First-principles data

At the LDA level, Ca3AsI3 perovskite (remark: doubtful) shows an orientationally averaged electronic relative permittivity ε_r,∞ of 6.400 and an orientationally averaged refractive index in the long-wavelength limit of 2.530.

At the GGA-PBE level, cubic Ba2YTaO6 shows an orientationally averaged electronic relative permittivity ε_r,∞ of 4.608, an orientationally averaged refractive index in the long-wavelength limit of 2.147 and a birefringence Δn (n_e − n_o) of 0.000.

At the GGA-PBE level, cubic Na3SbSe4 (-1.2% isotropic strain within the (001) plane) (remark: doubtful) shows an orientationally averaged electronic relative permittivity ε_r,∞ of 6.145 and an orientationally averaged refractive index in the long-wavelength limit of 2.479.

At the PBE+D3(BJ) level, BiTeF (P63mc) shows an orientationally averaged electronic relative permittivity ε_r,∞ of 9.746, an orientationally averaged refractive index in the long-wavelength limit of 3.122 and a lowest ω_opt(Γ) (< 0 if imaginary) of 10.46 1/cm.

According to PBE+D3(BJ), CdHgBr2I2 (P-4m2, no. 115) (-3% isotropic strain within the (001) plane) (remark: doubtful) has an orientationally averaged electronic relative permittivity ε_r,∞ of 5.004.

According to GGA-PBE, Sc3AlGaN5 (Imm2, no. 44) (+0.75% isotropic strain within the (010) plane) (remark: doubtful) has an orientationally averaged electronic relative permittivity ε_r,∞ of 9.079 and an orientationally averaged refractive index in the long-wavelength limit of 3.013.

According to GGA-PBEsol, α-CdIn2Se4 (ε_[100] = -1.2%, uniaxial) (remark: doubtful) has an orientationally averaged electronic relative permittivity ε_r,∞ of 8.166 and an orientationally averaged refractive index in the long-wavelength limit of 2.857.

At the GGA-PBEsol level, K5AgS3 (P-62m, no. 189) (ε_biax = +3% in the (0001) plane, all other strains zero) (remark: doubtful) shows an orientationally averaged electronic relative permittivity ε_r,∞ of 4.021 and an orientationally averaged refractive index in the long-wavelength limit of 2.005.